| compound | space group | system | functional | remark | result | experiment |
|---|---|---|---|---|---|---|
| GeSiO4 | Cmmm | (010) surface, 12.3 Å film | PBEsol | - | mean NN distance 1.796 angstrom; slab thickness d between the centres of the outermost atoms 11.62 angstrom; shortest interatomic distance 1.698 angstrom | - |
| Co4Al3Fe | Im-3m | neutral Co-on-Al antisite, 32-atom cell | PBE | - | avg. 1NN radial relaxation around the defect (+ outward, − inward) -0.028 angstrom; largest atomic shift in the host crystal 0.028 angstrom | - |
| beta-Ga2O3 | C2/m | - | PW91 | doubtful: it includes the strain energy of another functional's geometry | formation energy -1.80 eV per atom | formation enthalpy -1080 kJ/mol |
| VNbN$_{2}$ | Pmm2, No. 25 | neutral antisite vanadium on the Nb sublattice, 32-atom supercell, referenced to the pure elements | r2SCAN | - | defect formation energy -0.04 eV | - |
| RuVN (100) | I-4m2, No. 119 | d$_{slab}$ = 8.1 Å | MACE-MPA-0 (machine-learned potential) | - | E$_{surf}$ 1.35 J/m2 | - |
| PtTiSi | Pnma, No. 62 | - | PET-OMat-S (machine-learned potential) | - | formation energy -1.00 eV per atom | - |
| W2SiGe | Pmm2 | neutral W vacancy (next to 2 Ge and 4 Si), 32-atom cell | r2SCAN | - | average DOS within approximately ±0.4 eV of the Fermi level 0.435 states/eV per atom | - |
| Pt$_{2}$SnSe$_{6}$ | R-3, No. 148 | - | PBE | doubtful: it includes the strain energy of another functional's geometry | energy relative to the composition-weighted average of PtSe$_{2}$ and SnSe$_{2}$ in their P-3m1 forms -19.07 meV/atom | - |